First-principles data

According to r2SCAN with HSE06 band edges, the interface between Mn₃Co and a-HfO₂ (remark: a learned potential made the glass; doubtful) has a Schottky barrier to the valence band of 3.72 eV.